GeSi4C5 in I-4 | PBEsol | lowest zone-centre optic mode frequency (negative when imaginary) 276.4 cm⁻¹ | one-third of the trace of the high-frequency dielectric tensor 7.290 | static refractive index n(0) averaged over directions 2.700
InGaAlN3 in Cm | PET-MAD-S 1.6 (machine-learned potential) | lowest zone-centre optic mode frequency (negative when imaginary) 95.07 cm⁻¹
ZrTe2 in P-3m1, +1.5% biaxial strain in the (0001) plane | optB88-vdW | lowest zone-centre optic mode frequency (negative when imaginary) 99.78 cm⁻¹
lanthanum iron aluminum oxide (La2FeAlO6) in P4/mmm | PET-OMat-S (machine-learned potential) | lowest zone-centre optic mode frequency (negative when imaginary) 73.52 cm⁻¹